Calculated properties

Q: What does r²SCAN ΔSCF give for Te on Cd's site in zinc-blende CdTe in F-43m (charge 0, atom: Te with 3 Cd at 2.76 Å, 2.8 Å from the defect) (remark: such values missed their lab check, which had only other elements)?
A: The Te 3d binding energy shift with respect to the pristine bulk is -0.60 eV, the Te 3d initial-state CLS vs. defect-free bulk is -0.64 eV and the final-state contribution to the Te 3d core-level shift relative to the perfect crystal is 0.04 eV.